a-Nb–Ba–Si–O (17.7 at.% Nb, 9 at.% Ba, 6.7 at.% Si and 66.6 at.% O) by r²SCAN+rVV10 (remark: a learned potential made the glass) => harmonic heat capacity at 100 K 0.205 J/g·K, harmonic heat capacity at 150 K 0.290 J/g·K, harmonic heat capacity at 200 K 0.354 J/g·K, harmonic heat capacity at 250 K 0.404 J/g·K, harmonic heat capacity at 300 K 0.442 J/g·K, harmonic heat capacity at 400 K 0.494 J/g·K
a-Zn–In–O (38.1 at.% Zn, 9.5 at.% In and 52.4 at.% O) by r²SCAN+rVV10 (remark: a learned potential made the glass; this method failed its lab check; its conductivities tend to be low) => Allen–Feldman κ at 600 K 0.873 W/mK
amorphous La2O3, In on La's site, mean over sites by hybrid DFT (HSE06) (remark: this method failed its lab check; a learned potential made the glass) => trap level E_t − E_v (-2/0) 3.24 eV, trap depth E_c − E_t (-2/0) 1.49 eV
amorphous C52Si24N14O10 at 2.413 g/cm³ by r²SCAN+rVV10 (remark: a learned potential made the glass) => harmonic heat capacity at 500 K 1.08 J/g·K, harmonic heat capacity at 600 K 1.18 J/g·K
amorphous Si47Al25Zn16La12 oxide by r²SCAN+rVV10 (remark: a learned potential made the glass; this method failed its lab check; its conductivities tend to be low) => Allen–Feldman thermal conductivity κ_AF at 300 K 0.770 W/mK, thermal diffusivity α at 300 K 0.380 mm²/s
a-Si–B–O–N (30.4 at.% Si, 6.7 at.% B, 47.2 at.% O and 15.7 at.% N) by r²SCAN+rVV10 (remark: a learned potential made the glass; the cells have voids) => average BEC of B 2.09 e, average BEC of N -2.01 e, average BEC of O -1.69 e, average BEC of Si 3.20 e
amorphous Si60Y23Mg17 oxide by a learned potential => mass density (ρ) 3.097 g/cm^3, atomic number density 73.498 atoms/nm³, average cation coordination number 4.703
a-GaGeSe (atomic ratio Ga:Ge:Se = 5:25:70) by r²SCAN+rVV10 (remark: a learned potential made the glass) => average BEC of Ga 2.29 e, average BEC of Ge 2.38 e, average BEC of Se -1.00 e